Simulation summary

[DFT (r2SCAN)] Σ73 (11 -3 4)[11-2] symmetric tilt grain boundary in bcc W: shortest W-W distance = 2.56 Å